Simulation summary

1. Bi₂Se₃, isolated sheet: PBE ionization potential 6.00 eV
2. MoS₃, isolated sheet: HSE03 ionization potential 7.06 eV
3. SnSSe, isolated sheet: PBE ionization potential 6.00 eV
4. MnBiSbTe₄, isolated sheet, isotropic in-plane strain of +1.2%: HSE06 ionization potential 5.13 eV